| Compound | Space group | Case | Functional | Minimum interatomic distance r$_{min}$ for Mo-Mo pairs [angstrom] | Shortest Mo–W distance [angstrom] | Shortest Mo–C distance [angstrom] | Minimum interatomic distance r$_{min}$ for W-W pairs [angstrom] | Shortest W–C distance [angstrom] | Minimum interatomic distance r$_{min}$ for C-C pairs [angstrom] |
|---|---|---|---|---|---|---|---|---|---|
| WC (tungsten monocarbide) | P$\bar{6}$m2 | randomly distributed substitutional Mo on W sites, 24% of W sites, equivalent to 11.8 per 100 total lattice sites | PBEsol | 2.82 | 2.82 | 2.18 | 2.82 | 2.18 | 2.81 |